Calculated properties

formula  system  method  remark  result
amorphous SiO2 with 1.4 free OH per nm²  etch step (*O)3Si(OH) + H2O(g) + H2O(g) → (*O)2Si(OH)2 + *OH + H2O(g) (H2O breaking the Si-O back bond, with a second H2O as the proton's relay), at the Si that starts bonded to O at 1.62, O at 1.64, O at 1.64 and O at 1.66 Å, whose 1.66 Å bond breaks, 1.45 nm² cell  transition-state theory on HSE06-D3(BJ)//r²SCAN+rVV10 with a ωB97M-V cluster correction  r2SCAN+rVV10 missed its lab check on barriers; a higher saddle may lie on the way; one patch of a glass that a learned potential made; one site of one small amorphous model; the barrier may be largely the molecule's release from another site; the surface is metastable, as it has a lower form  log10 of the rate constant of crossing the barrier in s⁻¹ (from the adsorbed state, 25 °C) -12.3; log10 of the rate constant of crossing the barrier in s⁻¹ (from the adsorbed state, 250 °C) -1.4; log10 of the rate constant of crossing the barrier in s⁻¹ (from the adsorbed state, 600 °C) 4.5
β-Si3N4(0001) surface with 6.0 NH2/nm² and 6.0 NH/nm²  reaction N-SiH2Me* + NH3 → N-SiHMe(NH2)* + H2 (co-reactant's ligand exchange; following N-H* + SiH3Me → N-SiH2Me* + H2; the grafted Si is bonded to one NH of the surface), in-plane supercell area of 1.50 nm²  transition-state theory on rev-vdW-DF2//r²SCAN+rVV10  r2SCAN+rVV10 missed its lab check on barriers  log10 of the rate constant of crossing the barrier in s⁻¹ (from the adsorbed state, 300 °C) -1.3; log10 of the rate constant of crossing the barrier in s⁻¹ (from the adsorbed state, 400 °C) 0.6
Ge(100)-(2×1):H, one H per surface dimer atom  reaction Ge-H* + Ti(NMe2)4 → Ge-Ti(NMe2)3* + HNMe2 (ligand exchange on a hydrogen-ended surface), A = 1.28 nm² per surface cell  transition-state theory on ωB97M-V//r²SCAN+rVV10  not checked against measurements; a lower path may exist  log10 of the rate constant of crossing the barrier in s⁻¹ (from the adsorbed state, 100 °C) 5.8; log10 of the rate constant of crossing the barrier in s⁻¹ (from the adsorbed state, 200 °C) 7.3; log10 of the rate constant of crossing the barrier in s⁻¹ (from the adsorbed state, 300 °C) 8.2; log10 of the rate constant of crossing the barrier in s⁻¹ (from the adsorbed state, 400 °C) 8.9